orthorhombic Na5BiS4 in Immm, orthorhombic; r2SCAN+rVV10; formation energy from the elements: -1.07 eV/atom
Tl2SnO2F2 in I4/mmm; r²SCAN; volumetric mass density: 8.09 g/cm3; energy relative to competing phases: 77 meV atom⁻¹; E_coh: 3.92 eV/atom
cubic CsTlTe in F-43m, cubic; PBE; calculated bandgap energy: 1.28 eV
orthorhombic K2NiTe2 in Immm, orthorhombic; r2SCAN+rVV10; volume: 30.5 Å³/atom
rhombohedral Ta5WOs3Cu in R3m, rhombohedral; PBE; net magnetic moment μ: 0.00 μ_B/atom
rhombohedral ordered Ba0.6Sr0.4F2 in R-3m, rhombohedral, site: Ba; r2SCAN+U ΔSCF estimate; estimated 5d level depth (E_C − E_5d) of divalent europium: 0.38 eV
orthorhombic Rb2AgAlC6 in Pmm2, orthorhombic; r²SCAN; r2SCAN electronic dielectric constant: 3.11
orthorhombic Rb2PbTa2O7 in Fmm2, orthorhombic; r²SCAN; volume: 15.2 Å³/atom
tetragonal Pr2ScNbAs2 in P-4m2, tetragonal; r²SCAN (remark: 4f moments left out; the magnetic order is undecided); net magnetic moment μ: 0.21 μ_B/atom
LiLaAl3 in I-4m2; PBE; net magnetic moment μ: 0.00 μ_B/atom
triclinic LiMoSe2 in P-1, triclinic; r²SCAN; formation energy from the elements: -0.91 eV/atom
monoclinic Y3SbSe6 in Pm, monoclinic; r2SCAN+rVV10; net magnetic moment μ: 0.00 μ_B/atom
monoclinic NdTmS3 in P21/m, monoclinic; HSE06 (remark: 4f levels left out); calculated bandgap energy: 1.34 eV
cubic Fe2BO4 in Fd-3m, cubic; PBE; formation energy from the elements: -1.41 eV/atom
orthorhombic S2Cl2 (disulfur dichloride) in Fdd2, orthorhombic; r2SCAN+D4; net magnetic moment μ: 0.00 μ_B/atom
orthorhombic CuNi2O3 in Immm, orthorhombic; r2SCAN+U; net magnetic moment μ: 0.00 μ_B/atom